[DFT (PBE)] TmCoSn [Pnma, orthorhombic]: cell length a = 7.146 Å, lattice parameter b = 4.557 Å, c-axis length = 7.306 Å
[DFT (PBE)] Ca2PbZrO6 [Fm-3m, cubic] (remark: without LO-TO splitting): maximum zone-center phonon frequency (no LO-TO splitting) = 803 cm-1
[WC] PbCdS2 [R-3m]: volume per atom = 22 Å³ per atom
[HSE06 hybrid DFT] TiSiC2 [R3m, rhombohedral]: computed band gap = 2.1 eV
[PET-OMat-S (machine-learned potential)] BiSbSTe2 [R3m, rhombohedral]: volume per atom = 30 Å³ per atom
[Stillinger-Weber (force field)] CdHg4S5 [R3m, rhombohedral]: volume per atom = 25 Å³ per atom
[DFT (PBE)] MgCo6Ge3Si3 [P-6m2, hexagonal], under biaxial strain of +1.2% in the (0001) plane: cell length a = 5.054 Å, c-axis length = 7.498 Å, theoretical density = 6.807 g/cm3, average nearest-neighbour interatomic distance = 2.380 Å, shortest Ge nearest-neighbour distance = 2.412 Å, maximum first-shell bond length around germanium = 2.621 Å
[DFT (PBEsol)] Si2N2O [Cmc2_1, orthorhombic], under biaxial strain of -2.4% in the (001) plane: E(ε) − E(0) = 13.40 meV/atom, direction-averaged in-plane stress σip (positive for tension) = -6.952 GPa
[r2SCAN meta-GGA] W3Pt2Si4 [C2/m, monoclinic]: computed band gap = 0.0 eV
[DFT (PBE)] NaAlTe2 [I4/mcm, tetragonal], +3% uniaxial strain parallel to [100]: volume per atom = 30 Å³ per atom
[PBE+rVV10L] CaMgNH [I-4m2]: computed band gap = 1.3 eV
[PBEsol+U] Ge2SnTiO6 [P4mm, tetragonal]: average electron effective mass = 0.48 mₑ
[DFT (PBEsol)] Mn6RuPdN2 [P4/mmm] (remark: doubtful): N(E) within ~0.2 eV of EF = 0.762 states/eV per atom, degree of spin polarisation around EF = 12.06 %, maximum site-projected spin moment = 3.268 Bohr magnetons
[DFT (PBE)] Ta2W2C3N [Fmm2, orthorhombic], under biaxial strain of -1.5% in the (001) plane: volume per atom = 11 Å³ per atom
[DFT-LDA] Cr4ZnGeC2 [P-6m2, hexagonal] (remark: doubtful: it includes the strain energy of another functional's geometry): formation energy = -0.1 eV/atom
[r2SCAN meta-GGA] HfCoIrSi2 [Cmme]: formation energy = -0.8 eV/atom